Q: What does r2SCAN0 give for beta-pyrochlore Os2CsO6 (remark: in its own antiferromagnetic order)?
A: The net spin moment is 0.0 μ_B/atom.

Q: What does vdW-DF2 give for KH3Se2O6 (space group Pbcn, No. 60)?
A: The V/N is 14 Å³ per atom.